{"compound": "Cr2Se2BrCl", "space_group": "P3m1", "method": "r2SCAN+rVV10", "heat of formation [eV/atom]": -1.07}
{"compound": "Zn14Ni3Lu2", "space_group": "R-3m", "method": "r2SCAN", "heat of formation [eV/atom]": -0.32}
{"compound": "Cs3TaS4", "space_group": "Cmc21", "method": "r2SCAN+rVV10", "mass density [g/cm3]": 4.08, "energy relative to competing phases [meV/atom]": 42, "cohesion energy [eV/atom]": 4.38}
{"compound": "OsMnSi2", "space_group": "Fm-3m", "method": "r2SCAN", "largest local moment [Bohr magnetons]": 0.60, "volume magnetization μ0M [T]": 0.15, "Fermi-level spin polarization magnitude [%]": 45, "min(E_non-FM) − EFM [meV per magnetic atom]": 8}